Computed values

[HSE06 on r2SCAN+rVV10 geometries] a free-standing (111) film of 3 cation layers cut from polar orthorhombic (Pca21) Hf0.5Zr0.5O2, polar axis c, Hf and Zr in alternate planes, with 4 × (O replaced by 2 F) on each face per 45 Å² cell (remark: not checked against measurements): energy of the crystal that it was cut from relative to the bulk monoclinic (P21/c) phase = 66.5 meV per cation
[LDA on r2SCAN+rVV10 geometries] free-standing (001) slab of tetragonal (P42/nmc) ZrO2 with 6 cation layers, indices for (a, b, c) = (3.6, 3.6, 5.2) Å, 4 H2O(ads) per 26 Å² on each side (remark: not checked against measurements): energy of the crystal that it was cut from relative to the bulk monoclinic (P21/c) phase = 54.7 meV per cation
[LDA on r2SCAN+rVV10 geometries] polar o-phase (Pca21) HfO2 (111) film with 3 layers of metal ions and vacuum on both sides, c as the polar axis, unpassivated (remark: not checked against measurements): energy of the crystal that it was cut from relative to the bulk monoclinic (P21/c) phase = 48.6 meV per cation, vacuum level at the polarization's positive face minus that at its negative face = -1.08 eV